DFT results

monoclinic CuH2F4 (P21/c, No. 14) / r2SCAN / ΔHf: -1.70 eV/atom
tetragonal Rb4Co3FeO8 (P4mm, No. 99) / r2SCAN+U / ΔHf: -1.46 eV/atom
rhombohedral LiBe2CrO4 (R3m, No. 160) / r2SCAN+U / ΔHf: -2.68 eV/atom
Ba2MgWO6 (P-3m1) / r2SCAN+U / ΔHf: -2.79 eV/atom
rhombohedral Li2SiTeO6 (R3, No. 146) / r2SCAN / ΔHf: -2.05 eV/atom
monoclinic Na3Ba2V2Se8 (P2, No. 3) / r2SCAN / ΔHf: -1.35 eV/atom
tetragonal Ca(O2)2 (I41/amd, No. 141) / r2SCAN / ΔHf: -1.18 eV/atom
monoclinic Na3Cu2Ni3O10 (C2/m, No. 12) / r2SCAN+U / ΔHf: -1.07 eV/atom
tetragonal Li3CuO3 (P42/mnm, No. 136) / r2SCAN / ΔHf: -1.33 eV/atom
rhombohedral TlRuF6 (R-3, No. 148) / r2SCAN+rVV10 / ΔHf: -2.10 eV/atom
hexagonal ZrW4C5 (P63/mmc, No. 194) / PBE / ΔHf: -0.10 eV/atom
trigonal CaMg2Sb2 (P-3m1, No. 164) / PBE / ΔHf: -0.73 eV/atom
Ba4MnOS4 (P4/nmm) / r2SCAN / ΔHf: -2.24 eV/atom
tetragonal Nb5Be2Si (I4/mcm, No. 140) / r2SCAN / ΔHf: -0.37 eV/atom
KCuMn3S4 (Cmme) / r2SCAN / ΔHf: -1.02 eV/atom
hexagonal KNbSe2 (P63/mmc, No. 194) / r2SCAN+rVV10 / ΔHf: -1.20 eV/atom
tetragonal Rb4TiTe4 (I-42m, No. 121) / r2SCAN+rVV10 / ΔHf: -1.03 eV/atom
Li3GaAl2O6 (C2/m) / r2SCAN / ΔHf: -2.70 eV/atom
triclinic Li9Fe5O14 (P-1, No. 2) / r2SCAN+U / ΔHf: -1.86 eV/atom
hexagonal PtO2 (P63mc, No. 186) / optB86b-vdW / ΔHf: -0.58 eV/atom [observed: PtO2 (phase not stated): formation enthalpy -133.98 kJ/mol (298 K)]
hexagonal RbMgBr3 (P63/mmc, No. 194) / r2SCAN+rVV10 / ΔHf: -1.85 eV/atom
monoclinic Li2NiB3 (P21/m, No. 11), spin-paired calculation / r2SCAN / ΔHf: -0.11 eV/atom
trigonal Na2NiC2 (P-3m1, No. 164) / r2SCAN / ΔHf: 0.07 eV/atom
NaCuP (P63/mmc), no spin / r2SCAN / ΔHf: -0.32 eV/atom
CaAuAs (P63/mmc) / r2SCAN+rVV10 / ΔHf: -0.98 eV/atom
baddeleyite-type LuOF / r2SCAN / ΔHf: -4.15 eV/atom
cubic OsAsTe (F-43m, No. 216) / r2SCAN / ΔHf: -0.12 eV/atom
orthorhombic LaBeH5 (Imm2, No. 44) / r2SCAN / ΔHf: -0.42 eV/atom
CaCuFe2O5 (P21/m) / r2SCAN / ΔHf: -1.81 eV/atom
rhombohedral NaAlS2 (R-3m, No. 166) / r2SCAN / ΔHf: -1.39 eV/atom
orthorhombic perovskite CaVO3 / r2SCAN+U+rVV10 / ΔHf: -2.96 eV/atom
cubic HgI2 (Pa-3, No. 205) / vdW-DF3-opt2 / ΔHf: -0.17 eV/atom [observed: HgI2 (P42/nmc): formation enthalpy -105.5 kJ/mol (298 K)]